First-principles data

Formula; Symmetry; Functional; Volume [Å³/atom]
BSb3N; P321; r²SCAN; 24
Ti3Ru2OsP3 (titanium ruthenium osmium phosphide); Cm; r²SCAN+rVV10; 14